First-principles data

Calculations on CdSO3 (space group P21/m) with DFT (PBEsol) yield a lowest q = 0 optical phonon frequency ν_opt (minus sign if imaginary) of -80.91 cm^-1.